HSE06+D3(BJ) gives Cd₂HgS₂Se in P1 (remark: doubtful: it includes the strain energy of another functional's geometry) an energy of mixing from Hg3S2Se and Cd3S2Se in the C2 structure of 13.57 meV/atom.